formula	system	method	remark	bond strength (BDE, 0 K) [eV]
gas-phase dissociation MoCpCl(CO) → MoCl(CO) + Cp	-	PBE0-D3(BJ)//ωB97X-D3(BJ)	not checked against measurements	3.72
gas-phase dissociation Mo(dmae) → Mo + dmae	dmae: 2-dimethylaminoethoxo	CCSD(T)//ωB97X-D3(BJ)	not checked against measurements	3.45
gas-phase dissociation GaMe(OMe)2 → GaMe(OMe) + OCH3	-	B2GP-PLYP-D3(BJ)//ωB97X-D3(BJ)	not checked against measurements	3.90
gas-phase dissociation Ir(acac)(chd) → Ir(acac) + chd	acac: acetylacetonato, chd: 1,3-cyclohexadiene	PBE0-D3(BJ)//ωB97X-D3(BJ)	not checked against measurements	4.36
the gas-phase dissociation TaCl3(OtBu) → TaCl3 + OtBu	-	B2GP-PLYP-D3(BJ)//ωB97X-D3(BJ)	not checked against measurements; a ground state's spin is unsure	4.89
gas-phase dissociation SiMe(vinyl) → SiMe + C2H3	-	B2GP-PLYP-D3(BJ)//ωB97X-D3(BJ)	not checked against measurements	3.63
cleavage of the SnClI₂–I bond in gas-phase SnClI₃	-	ωB97M-V//ωB97X-D3(BJ)	not checked against measurements	2.24
gas-phase dissociation Cu(acac)(N2) → Cu(N2) + acac	acac: acetylacetonato	ωB97M-V//ωB97X-D3(BJ)	not checked against measurements; a ligand is only loosely held, with no true bond	4.06